First-principles data

At the r2SCAN level, Cd4MgSe2Te3 (R3m, rhombohedral) shows a calculated band-gap energy of 0.82 eV.

According to r2SCAN, Cu7Ag (P-6m2, hexagonal) has a calculated band-gap energy of 0.00 eV.

According to mBEEF, Ag2Cu5 (I4/mmm) has a calculated band-gap energy of 0.00 eV.

At the HSE06+D3(BJ) level, CrO2 (R3m, rhombohedral) (on the lattice of MoO2) shows a calculated band-gap energy of 0.00 eV.

At the mBJ level, In2Al3CuSe8 (P-4, tetragonal) shows a calculated band-gap energy of 1.06 eV.

According to HSE12, FeHfCa2O6 (Fm-3m, cubic) (on the lattice of Ba2HfFeO6) has a calculated band-gap energy of 0.00 eV.

At the r2SCAN level, TlSiTe3 (C2/m) shows a calculated band-gap energy of 0.00 eV.

At the TASK level, CuSiBiS (R3m, rhombohedral) shows a calculated band-gap energy of 0.73 eV.

According to HSE06+D3, HgB2C8N8 (P-3m1, trigonal) (at 1 GPa) has a calculated band-gap energy of 6.35 eV.

At the HSE06 level, CdMn3Se2Te2 (R3m) (at 2 GPa) (remark: not the ground state) shows a calculated band-gap energy of 0.96 eV.

According to PBE0, MnCu2SiSSe3 (Cm, monoclinic) (on the lattice of Cu2CdSiSSe3) has a calculated band-gap energy of 2.54 eV.

According to HSEsol, In2AlN3 (Cmc21, orthorhombic) has a calculated band-gap energy of 2.04 eV.